- TiNiRuGa [F-43m]: DFT (r2SCAN) states at the Fermi level 0.52 per eV per atom
- HfTiAu6 [Pmm2, no. 25]: DFT (r2SCAN) states at the Fermi level 0.40 per eV per atom